Calculated properties

Within PBEsol on HSE06 geometries, Cuᵢ in α-quartz SiO₂ in P3₂21 (charge +2, spin 1/2, about C1 symmetry, nucleus: Cu with 4 O at 1.89 to 2.26 Å, part of the defect and with the most spin) (remark: transition-metal guests' couplings missed their lab check; much of the isotropic part may be the PAW potential's error; the orbital term is left out, and may be large) is found to have an isotropic hyperfine coupling constant a_iso for ⁶³Cu of 206 MHz.